Calculated properties

Ti4HfS4Se6 (P3m1), under uniaxial strain of -3.6% in the [1-100] direction, other dimensions fixed by HISS+SOC => density of states within about 0.4 eV of the Fermi level 0.135 states/eV per atom
TaLaBa2O6 (C2/m), -3% (001) biaxial strain by vdW-DF2 => energy relative to the unstrained cell 18.03 meV/atom, mean in-plane stress, positive in tension -5.652 GPa
Ca3WO6 (C2/m), +1.5% uniaxial strain along [100] by r²SCAN => mean electronic relative permittivity 4.022, long-wavelength refractive index (mean over directions) 2.006
VRbBr6 (C2/m), lattice fixed to that of CsVBr6 by r²SCAN (remark: without LO-TO splitting) => top optical phonon 227 cm-1
SrSnN2 (I-42d) by SOGGA => mean electron mass 0.21 m_e
Ca4TeSe3 (R-3m) by RS-DDH+SOC => calculated smallest direct gap 3.420 eV
SnNb2O6 (C2/c), -3.6% uniaxial strain along [100] by GGA-PBEsol => energy relative to the unstrained cell 6.930 meV/atom, uniaxial stress, positive in tension -4.745 GPa
HgPSeS2 (C2/m), lattice fixed to that of ZnPSeS2 by DD-PBE0 => calculated band gap 1.63 eV
Ni2V (Cmcm) by GGA-PBEsol => bulk modulus 232 GPa
W2Si (I4/mcm) by HSE (remark: without LO-TO splitting) => top optical phonon 498 cm-1
ZnCs4P2 (R-3m), -0.8% (0001) biaxial strain by mTASK => calculated smallest direct gap 3.564 eV
HgCd2MgTe4 (Pm) by GGA-PBEsol => energy of formation -0.43 eV/atom